Simulation summary

Within PBEsol on HSE06 geometries, the S_P-V_Ga associate in GaP (gallium(III) phosphide) (charge 0, spin 1, about C3v symmetry, nucleus: P with 4 Ga at 2.36 to 2.37 Å, 3.91 Å from the atom with the most spin, mean of 3 alike) (remark: the isotropic part lacks core polarization; in a test radical the isotropic part was over 25% off the all-electron value) is found to have an isotropic ³¹P hyperfine coupling a of 10.5 MHz and an axial ³¹P hyperfine coupling b (A∥ = a + 2b) of 6.76 MHz. The N_P-V_P associate in InP (indium(III) phosphide) (charge 0, spin 1/2, about C1 symmetry, nucleus: P with 4 In at 2.54 to 2.63 Å, 6.3 Å from the atom with the most spin) was studied in DD-PBE0 on HSE06 geometries (remark: this charge is never the stable one; the isotropic part lacks core polarization), where its isotropic ³¹P hyperfine coupling a equals 58.0 MHz and its axial ³¹P hyperfine coupling b (A∥ = a + 2b) equals 2.38 MHz.